Simulation summary

Within r2SCAN, Rh3Sb2Te2 (P21/c) is found to have a main component Vzz of the EFG tensor at Sb of 26.8 ×10²¹ V/m², a Sb quadrupolar asymmetry parameter ηQ of 0.22, an abs(CQ) for Sb of 351 MHz, a Sb NQR frequency ν_NQR (highest line) of 104 MHz, a main component Vzz of the EFG tensor at Te of -14.1 ×10²¹ V/m² and a Te quadrupolar asymmetry parameter ηQ of 0.09.

rhombohedral Al2Pt7CaSr2 (R-3m, No. 166) was studied in r2SCAN, where its main component Vzz of the EFG tensor at Sr equals 0.11 ×10²¹ V/m², its Sr quadrupolar asymmetry parameter ηQ equals 0.00, its abs(CQ) for Sr equals 0.843 MHz, its Sr NQR frequency ν_NQR (highest line) equals 0.140 MHz, its main component Vzz of the EFG tensor at Ca equals 1.90 ×10²¹ V/m² and its Ca quadrupolar asymmetry parameter ηQ equals 0.00.

Within r2SCAN+U, monoclinic CuLi4TeO6 (C2, No. 5) is found to have a main component Vzz of the EFG tensor at Cu of -19.6 ×10²¹ V/m², a Cu quadrupolar asymmetry parameter ηQ of 0.08, an abs(CQ) for Cu of 104 MHz, a Cu NQR frequency ν_NQR (highest line) of 52.1 MHz, a main component Vzz of the EFG tensor at Te of 2.27 ×10²¹ V/m² and a Te quadrupolar asymmetry parameter ηQ of 0.12.

orthorhombic AgRu5Sc6 (Immm, No. 71) was studied in r2SCAN, where its main component Vzz of the EFG tensor at Ag equals 2.63 ×10²¹ V/m² and its Ag quadrupolar asymmetry parameter ηQ equals 0.31.

hexagonal Nd2OSeF2 (P63/m, No. 176) was studied in r2SCAN, where its main component Vzz of the EFG tensor at O equals 1.25 ×10²¹ V/m², its O quadrupolar asymmetry parameter ηQ equals 0.15, its abs(CQ) for O equals 0.774 MHz, its O NQR frequency ν_NQR (highest line) equals 0.231 MHz, its main component Vzz of the EFG tensor at Se equals -4.87 ×10²¹ V/m² and its Se quadrupolar asymmetry parameter ηQ equals 0.76.

tetragonal CoYLiF6 (P42nm, No. 102) was studied in r2SCAN+U, where its main component Vzz of the EFG tensor at Li equals -0.049 ×10²¹ V/m², its Li quadrupolar asymmetry parameter ηQ equals 0.09, its abs(CQ) for Li equals 0.048 MHz, its Li NQR frequency ν_NQR (highest line) equals 0.024 MHz, its main component Vzz of the EFG tensor at Y equals 6.48 ×10²¹ V/m² and its Y quadrupolar asymmetry parameter ηQ equals 0.59.

Within r2SCAN+rVV10, trigonal KCs2Sb2Cl9 (P-3m1, No. 164) is found to have a main component Vzz of the EFG tensor at Cs of 0.74 ×10²¹ V/m², a Cs quadrupolar asymmetry parameter ηQ of 0.00, an abs(CQ) for Cs of 0.061 MHz, a Cs NQR frequency ν_NQR (highest line) of 0.013 MHz, a main component Vzz of the EFG tensor at K of 0.017 ×10²¹ V/m² and a K quadrupolar asymmetry parameter ηQ of 0.00.

trigonal ordered Cs1.5Na0.5CO3 (P-3m1, No. 164) was studied in r2SCAN, where its main component Vzz of the EFG tensor at O equals -13.0 ×10²¹ V/m², its O quadrupolar asymmetry parameter ηQ equals 0.90, its abs(CQ) for O equals 8.02 MHz and its O NQR frequency ν_NQR (highest line) equals 2.16 MHz.